| Crystal | Case | Method | Shortest nonbonded Cl···H distance between adsorbate Cl and surface H [Å] | Largest Δr(Si–Si) upon adsorption [Å] | Largest change in Si-Cl bond length on adsorption [Å] |
|---|---|---|---|---|---|
| Si2Cl6 adsorbed on α-cristobalite SiO2(101) with 4.9 single silanols per nm² | coverage 0.61 per nm², intact | r2SCAN+rVV10 | 2.64 | 0.032 | 0.019 |